First-principles data

Within HSE06 on r2SCAN+rVV10 geometries, a vertically stacked bilayer of ZrSSe over GaSe (ZrSSe ordered Se-Zr-S from below) in AbbA BaC stacking (stacking sequence read from the bottom up, capital letters denote anions, lattice-matched by strain) (remark: not checked against measurements) is found to have an E_VBM − E_vac (top-side vacuum, k at 0.18 of Γ→K) of -6.153 eV, a contribution of layer 1 from the bottom to the valence band maximum of 88 %, a contribution of layer 2 from the bottom to the valence band maximum of 12 %, a CBM at M vs. vacuum (top surface) of -4.947 eV, a layer-resolved CBM weight (layer 1, numbered bottom to top) of 0.00 % and a layer-resolved CBM weight (layer 2, numbered bottom to top) of 100 %.